Calculated properties

neodymium orthoferrite perovskite(001) surface, 2 O termination above O by r²SCAN+U → surface energy per unit area 1.43 J/m2
orthorhombic K<sub>2</sub>NaMnO<sub>4</sub>(111) surface (Fddd, no. 70), O termination above K and MnO by r²SCAN+U → surface energy per unit area 0.56 J/m2
orthorhombic Ag<sub>2</sub>HgGeSe<sub>2</sub>S<sub>2</sub>(010) surface (Fmm2, no. 42), a half layer of Ag termination above Se by r²SCAN+rVV10 → surface energy per unit area 0.48 J/m2
indium vanadate-III(110) surface, O termination above V and 2 O by r2SCAN meta-GGA → surface energy per unit area 1.28 J/m2
monoclinic Cu<sub>2</sub>CdSnTe<sub>3</sub>S(010) surface (Cm, no. 8), a half layer of Te termination above Cu by r²SCAN+rVV10 → surface energy per unit area 0.57 J/m2
Y2Rh3Ge5 (Ibam), (110) surface, ending in half a plane of Rh over Ge by r2SCAN meta-GGA → surface energy per unit area 1.45 J/m2
orthorhombic Sc<sub>3</sub>FeC<sub>4</sub>(101) surface (Immm, no. 71), a half layer of Sc termination above Sc and 2 C by r2SCAN meta-GGA → surface energy per unit area 2.24 J/m2
orthorhombic YTaN<sub>2</sub>(001) surface (Pnma, no. 62), a half layer of N termination above Ta, Y, N, N, Y, Ta, 2 N and Ta by r2SCAN meta-GGA → surface energy per unit area 2.21 J/m2
monoclinic potassium neodymium tungstate(010) surface (C2/m, no. 12), Nd termination above 2 O and W by r2SCAN meta-GGA → surface energy per unit area 0.95 J/m2
orthorhombic RhSb(011) surface (Pnma, no. 62), Sb termination above Rh by r2SCAN meta-GGA → surface energy per unit area 0.86 J/m2
orthorhombic Sr<sub>2</sub>Ir<sub>5</sub>B<sub>4</sub>(111) surface (Fmmm, no. 69), a half layer of Ir termination above Sr by r2SCAN meta-GGA → surface energy per unit area 1.89 J/m2
monoclinic BaSr<sub>3</sub>Ir(100) surface (P2<sub>1</sub>, no. 4), Sr termination above Ba by r²SCAN+rVV10 → surface energy per unit area 0.61 J/m2